DFT results

| Formula | Space group | System | Theory | Density of states N(E) averaged over approximately EF ± 0.4 eV [states/eV per atom] |
|---|---|---|---|---|
| YHf₅N₆ | #12 | neutral vacancy on the Hf sublattice (site 2 of 3), 36-atom cell | r²SCAN+D3(BJ) | 0.220 |
| MgTiIrPt | #119 | Pd-for-Pt substitution, 1 in 8 | HSE | 0.228 |
| Sc₃O | #182 | neutral vacancy on the Sc sublattice, 24-atom cell | DFT-LDA | 1.282 |
| HfCu₄Al | #216 | neutral Cu-on-Hf antisite defect, 48-atom cell | DFT-LDA | 0.367 |
| Sc₄Si₃ | #220 | - | HSE | 0.369 |
| Zr₃PtNiAuZn₃ | #143 | neutral Au-on-Zn antisite defect, 27-atom cell | GGA-PBEsol | 0.618 |
| Sc₈As₄S₃ | #12 | W-for-Sc substitution (next to 2 As and 3 S), 1 in 16 | GGA-PBEsol | 0.422 |
| Mg₂Pt₅Sb | #55 | Pb-for-Sb substitution, 1 in 4 | HSE | 0.253 |